Within EAM (force field), Co2Ag2Cu intermetallic (No. 160) is found to have a volume of 14 Å³/atom.
Neutral V_Mg in Mg2MnAu9 intermetallic (No. 123) (24-site supercell) was studied in HSE, where its density of states within about 0.4 eV of the Fermi level equals 0.263 states/eV per atom, its spin polarisation near the Fermi level equals -7.30 %, its net spin moment of the cell equals 9.708 μB and its largest spin moment on one atom equals 4.621 μB.
Within LDA+U, neutral H_i in Mg6TiO8 (magnesium titanium oxide) (No. 225) (30-site supercell) is found to have a net spin moment of the cell of 1 μB and a largest spin moment on one atom of 0.449 μB.
Within sX-LDA, a sheet of Hf3S2SeTe3 (P31m) (2 layers) (remark: doubtful: the gap is so narrow that the bands may be crossed or inverted) is found to have a calculated band gap of 0.1 eV.